DFT results

cubic ZrCoZnIn (F4̄3m, no. 216), neutral C in an interstitial position, 32-atom cell
functional: DFT (PBEsol)
density of states N(E) averaged over approximately E_F ± 0.4 eV: 0.471 states/eV per atom
DOS spin polarization near E_F: -2.21 %
net magnetic moment of the simulation cell (spin only): 0.187 μ_B
maximum spin magnetic moment on a single atom: 0.228 μ_B

triclinic Cu₅SbAs₂Se₈ (P1, no. 1), close pair
functional: optPBE-vdW
density of states N(E) averaged over approximately E_F ± 0.4 eV: 0.430 states/eV per atom

Pt2CuAl2 (P4/mbm), Ir substituting for Pt, 1 in 12
functional: r2SCAN meta-GGA
density of states N(E) averaged over approximately E_F ± 0.4 eV: 0.227 states/eV per atom

tetragonal CaMg₅Y₄ (P4/mmm, no. 123), neutral Y-site vacancy (8-fold site), 40-atom cell
functional: r2SCAN meta-GGA
density of states N(E) averaged over approximately E_F ± 0.4 eV: 0.939 states/eV per atom